DFT results

non-crystalline In-Ga oxide of metal composition In:Ga = 2:1, O atom (bonded to 3 In and 1 Ga; to 2 In and 1 Ga without the defect; 3.46 Å from the defect) at an O vacancy (charge +2; the missing O was bonded to 4 In; nearest metals In at 2.3 Å, In at 2.4 Å, In at 2.5 Å, In at 2.8 Å and In at 3.0 Å) by r2SCAN meta-GGA (remark: not checked against measurements; a learned potential made the glass; without the cell's charged background, about 0.2 eV higher per unit of positive charge; with the core hole its sign may differ) -> O 1s BE shift (initial state only) vs. mean O BE of the defect-free film 0.83 eV, ΔEB(O 1s, initial state) with respect to the same site in the defect-free cell 0.41 eV
non-crystalline Ga-Zn oxide of metal composition Ga:Zn = 1:2, O atom (bonded to 1 Ga and 2 Zn; 3.09 Å from the defect) at an O vacancy (charge 0; the missing O was bonded to 1 Ga and 3 Zn; nearest metals Ga at 1.4 Å, Zn at 1.6 Å, Zn at 2.2 Å, Zn at 2.3 Å and Zn at 3.2 Å) by r2SCAN meta-GGA (remark: not checked against measurements; a learned potential made the glass; with the core hole its sign may differ) -> O 1s BE shift (initial state only) vs. mean O BE of the defect-free film -0.87 eV, ΔEB(O 1s, initial state) with respect to the same site in the defect-free cell -0.10 eV
amorphous In-Ga oxide (In:Ga = 1:2), O atom (bonded to 3 Ga; 2.92 Å from the defect) at an O vacancy (charge 0; the missing O was bonded to 3 Ga; nearest metals Ga at 1.6 Å, Ga at 1.7 Å, Ga at 2.3 Å, Ga at 2.9 Å and Ga at 3.1 Å) by r2SCAN meta-GGA (remark: not checked against measurements; a learned potential made the glass; with the core hole its sign may differ) -> O 1s BE shift (initial state only) vs. mean O BE of the defect-free film -0.15 eV, ΔEB(O 1s, initial state) with respect to the same site in the defect-free cell -0.03 eV
amorphous Ga-Zn oxide (Ga:Zn = 1:5), O atom (bonded to 1 Ga and 3 Zn; 2.89 Å from the defect) at an O vacancy with one H 2.3 Å away (charge -1; as H on metal; the missing O was bonded to 1 Ga and 3 Zn; the metals nearest to the vacant site are Zn at 1.3 Å, Ga at 1.5 Å, Zn at 2.0 Å, Zn at 2.4 Å and Zn at 3.5 Å) by r2SCAN meta-GGA (remark: not checked against measurements; a learned potential made the glass; metals trap two of the electrons, and in HSE06 such forms are almost never as stable as charge +1; without the cell's charged background, about 0.2 eV higher per unit of positive charge; with the core hole its sign may differ) -> O 1s BE shift (initial state only) vs. mean O BE of the defect-free film -0.49 eV, ΔEB(O 1s, initial state) with respect to the same site in the defect-free cell -0.21 eV
In-Ga-Zn oxide (amorphous, 1:1:4 metal atomic ratio), O atom (bonded to 4 Zn; 3.16 Å from the defect) at interstitial H (charge +1; as a hydroxyl; nearest metals Zn at 2.4 Å, Zn at 2.4 Å, Zn at 2.5 Å, Zn at 2.7 Å and In at 2.7 Å) by r2SCAN meta-GGA (remark: not checked against measurements; a learned potential made the glass; without the cell's charged background, about 0.2 eV higher per unit of positive charge; with the core hole its sign may differ) -> O 1s BE shift (initial state only) vs. mean O BE of the defect-free film 0.05 eV, ΔEB(O 1s, initial state) with respect to the same site in the defect-free cell -0.03 eV
non-crystalline In-Zn oxide of metal composition In:Zn = 5:1, O atom (bonded to 4 In; 3.61 Å from the defect) at an O vacancy holding two H (charge +2; as one H on metal and a hydroxyl; the missing O was bonded to 2 In and 1 Zn; nearest metals Zn at 1.9 Å, In at 2.3 Å, In at 2.5 Å, Zn at 2.7 Å and In at 3.4 Å) by r2SCAN meta-GGA (remark: not checked against measurements; a learned potential made the glass; without the cell's charged background, about 0.2 eV higher per unit of positive charge; with the core hole its sign may differ) -> O 1s BE shift (initial state only) vs. mean O BE of the defect-free film 0.28 eV, ΔEB(O 1s, initial state) with respect to the same site in the defect-free cell -0.08 eV
In-Ga-Zn oxide (amorphous, 3:1:2 metal atomic ratio), O atom (bonded to 1 In, 1 Ga and 1 Zn; 3.03 Å from the defect) at an O vacancy with one H 2.3 Å away (charge -1; as H on metal; the missing O was bonded to 3 In and 1 Ga; the metals nearest to the vacant site are Ga at 1.8 Å, In at 2.1 Å, In at 2.3 Å, In at 2.7 Å and Zn at 3.0 Å) by r2SCAN meta-GGA (remark: not checked against measurements; a learned potential made the glass; the structure isn't a minimum in HSE06; it may ionize in a larger cell; metals trap two of the electrons, and in HSE06 such forms are almost never as stable as charge +1; without the cell's charged background, about 0.2 eV higher per unit of positive charge; with the core hole its sign may differ) -> O 1s BE shift (initial state only) vs. mean O BE of the defect-free film -0.17 eV, ΔEB(O 1s, initial state) with respect to the same site in the defect-free cell -0.06 eV
non-crystalline In-Ga oxide of metal composition In:Ga = 3:1, O atom (bonded to 2 In and 1 Ga; 3.07 Å from the defect) at interstitial H (charge -1; as H on metal; nearest metals Ga at 1.6 Å, Ga at 2.9 Å, In at 2.9 Å, In at 3.0 Å and Ga at 3.2 Å) by r2SCAN meta-GGA (remark: not checked against measurements; a learned potential made the glass; usually not the lowest form at this charge; without the cell's charged background, about 0.2 eV higher per unit of positive charge; with the core hole its sign may differ) -> O 1s BE shift (initial state only) vs. mean O BE of the defect-free film -0.30 eV, ΔEB(O 1s, initial state) with respect to the same site in the defect-free cell -0.05 eV
non-crystalline Ga-Zn oxide of metal composition Ga:Zn = 5:1, O atom (bonded to 2 Ga and 1 Zn; 3.71 Å from the defect) at interstitial H (charge -1; as H on metal; nearest metals Ga at 1.7 Å, Ga at 1.9 Å, Ga at 2.7 Å, Ga at 3.3 Å and Ga at 3.4 Å) by r2SCAN meta-GGA (remark: not checked against measurements; a learned potential made the glass; usually not the lowest form at this charge; without the cell's charged background, about 0.2 eV higher per unit of positive charge; with the core hole its sign may differ) -> O 1s BE shift (initial state only) vs. mean O BE of the defect-free film -0.11 eV, ΔEB(O 1s, initial state) with respect to the same site in the defect-free cell -0.18 eV
amorphous In-Ga-Zn oxide (In:Ga:Zn = 5:1:3), O atom (bonded to 4 In; 3.45 Å from the defect) at an O vacancy with one H 2.4 Å away (charge -1; as H on metal; the missing O was bonded to 2 In, 1 Ga and 1 Zn; the metals nearest to the vacant site are In at 1.5 Å, In at 1.8 Å, Zn at 2.6 Å, Ga at 2.9 Å and Zn at 3.7 Å) by r2SCAN meta-GGA (remark: not checked against measurements; a learned potential made the glass; it may ionize in a larger cell; metals trap two of the electrons, and in HSE06 such forms are almost never as stable as charge +1; without the cell's charged background, about 0.2 eV higher per unit of positive charge; with the core hole its sign may differ) -> O 1s BE shift (initial state only) vs. mean O BE of the defect-free film 0.21 eV, ΔEB(O 1s, initial state) with respect to the same site in the defect-free cell -0.05 eV
In-Ga-Zn oxide (amorphous, 2:1:1 metal atomic ratio), O atom (bonded to 2 In and 2 Zn; 3.87 Å from the defect) at an O vacancy holding one H (charge -1; as H on metal; the missing O was bonded to 1 Ga and 2 Zn; nearest metals Zn at 1.6 Å, Ga at 1.6 Å, Zn at 2.6 Å, Zn at 2.7 Å and Zn at 3.4 Å) by r2SCAN meta-GGA (remark: not checked against measurements; a learned potential made the glass; it may ionize in a larger cell; metals trap two of the electrons, and in HSE06 such forms are almost never as stable as charge +1; without the cell's charged background, about 0.2 eV higher per unit of positive charge; with the core hole its sign may differ) -> O 1s BE shift (initial state only) vs. mean O BE of the defect-free film 0.03 eV, ΔEB(O 1s, initial state) with respect to the same site in the defect-free cell 0.01 eV
non-crystalline Ga-Zn oxide of metal composition Ga:Zn = 2:1, O atom (bonded to 2 Ga and 1 Zn; to 3 Ga and 1 Zn without the defect; 3.06 Å from the defect) at an O vacancy (charge +2; the missing O was bonded to 2 Ga and 1 Zn; nearest metals Ga at 2.1 Å, Zn at 2.1 Å, Ga at 2.5 Å, Zn at 2.8 Å and Ga at 3.1 Å) by r2SCAN meta-GGA (remark: not checked against measurements; a learned potential made the glass; includes a lasting rearrangement of the glass; without the cell's charged background, about 0.2 eV higher per unit of positive charge; with the core hole its sign may differ) -> O 1s BE shift (initial state only) vs. mean O BE of the defect-free film 0.21 eV, ΔEB(O 1s, initial state) with respect to the same site in the defect-free cell -0.04 eV